DFT results

Crystal  Symmetry  System  Functional  Result
P$_{2}$S$_{3}$ (diphosphorus trisulfide)  Pmn2$_{1}$, no. 31  two-dimensional crystal, 4 ML  r2SCAN+D3(BJ)  electron affinity 3.69 eV
Y-Pt-Au compound Y$_{5}$PtAu$_{4}$  P4/mmm, no. 123  -  r2SCAN  lattice constant a 3.581 Å; lattice constant c 17.66 Å; density 10.46 g/cm³; mean distance to the nearest neighbour 3.075 Å; shortest distance between two atoms 3.039 Å